crystal, space group, case, method, remark, result
SnPbSSe, Pm, -, HISS, -, calculated smallest direct gap 1.663 eV
SrPb3Cu2O4F4, Amm2, -, DFT-r2SCAN, -, volume 15 Å³ per atom
Sn2Nb, I4/mmm, "(100) facet, 9.1 Å thick", DFT-PBEsol, -, surface energy 1.7 J/m²
CoRuMnV, F-43m, "(110) facet, 8.2 Å thick", DFT-r2SCAN, doubtful, net magnetic moment 1.1 μB per atom